Calculated properties

TaNbCo3Al3 in P4mm, Au substituting for Co (next to 4 Al, 4 Co and 4 Ta), 1 in 12 by hybrid DFT (HSE06) (remark: doubtful) -> substitution energy 0.03 eV
cadmium mercury zinc telluride (Cd₂Hg₄ZnTe₇) in Cm, #8, I substitutional on Te (I_Te) (site 4 of 7), sublattice concentration 1/21 by SG4 (remark: doubtful) -> substitution energy 0.35 eV